First-principles data

* H_i in the interfacial region of Si2N2O on Si(001), 5.6 Å deep in the Si from interface 1, bonds to 2 Si at charge +1 vs. 1 Si at charge -1: hybrid DFT (HSE06) (remark: one site in one model; shallow levels aren't counted; its depth differs with its charge) preferred charge state for a Fermi level at the Si valence-band edge 1 e, thermodynamically stable charge state for EF at the Si CBM -1 e
* titanium interstitial (Ti_i) in the vicinity of the Si(001)–SiO2 interface (structural model 2), 1.0 Å into the Si from interface 1, bonded to 3 O + 1 Si at charge +2, bonded to 3 O + 1 Si at charge -1: TASK (remark: one site in one model; shallow levels aren't counted) preferred charge state for a Fermi level at the Si valence-band edge 1 e, thermodynamically stable charge state for EF at the Si CBM 0.00 e
* near-interface Sb_Si in the Si4O5N2/Si(001) system, site in the amorphous Si4O5N2 film, 1.2 Å off interface 2, bonds to 1 nitrogen and 3 oxygen: HISS (remark: one site in one model; shallow levels aren't counted) preferred charge state for a Fermi level at the Si valence-band edge 1 e, thermodynamically stable charge state for EF at the Si CBM 0.00 e
* H interstitial near the interfaces of ZrO2 on SiO2 on Si(001), interface 2 (first one between SiO2 and ZrO2), 2.1 Å into a-SiO2, bonded to 1 O (charge +1) or 1 Zr (charge -1): TASK (remark: one site in one model; shallow levels aren't counted) preferred charge state for a Fermi level at the Si valence-band edge 1 e, thermodynamically stable charge state for EF at the Si CBM -1 e
* O-vacancy center plus extra F in the near-interface region of the HfO2/Si(001) structure, 1.1 Å from the upper (001) face of Si, interface 1, into amorphous HfO2: hybrid DFT (HSE06) (remark: one site in one model; shallow levels aren't counted; includes a wider rearrangement of the stack) preferred charge state for a Fermi level at the Si valence-band edge 1 e, thermodynamically stable charge state for EF at the Si CBM -1 e
* an O vacancy near the interface of HfO2/SiO2 on Si(001), 1.8 Å into the amorphous HfO2 from interface 3, the second interface of SiO2 with HfO2, at a site bonded to 3 Hf: HISS (remark: one site in one model; shallow levels aren't counted; a lower structure may be missing) preferred charge state for a Fermi level at the Si valence-band edge 2 e, thermodynamically stable charge state for EF at the Si CBM 0.00 e
* Si vacancy defect near the (001) Si/Al2O3 interface, 8.6 Å into the Si from interface 2, the lower (001) face of Si against Al2O3, at a site bonded to 4 Si: hybrid DFT (HSE06) (remark: one site in one model; shallow levels aren't counted; a nearby site is lower; a lower state of another sort isn't counted; a broken-symmetry spin state) preferred charge state for a Fermi level at the Si valence-band edge 1 e, thermodynamically stable charge state for EF at the Si CBM -2 e
* substitutional Pt on the Si site with added H near the Si3N4/Si(001) interface, at a depth of 3.9 Å in the Si from interface 1: DFT (r2SCAN) (remark: one site in one model; shallow levels aren't counted) preferred charge state for a Fermi level at the Si valence-band edge 1 e, thermodynamically stable charge state for EF at the Si CBM -1 e